DFT results

* tetragonal RhPt2 (space group I4/mmm, no. 139), neutral Va_Rh, 27-atom cell, Pt-rich growth conditions: DFT-r2SCAN defect formation energy 0.61 eV
* hexagonal Ta4Co3 (space group P6/mmm, no. 191): DFT-r2SCAN density of states within about 0.4 eV of the Fermi level 1.001 states/eV per atom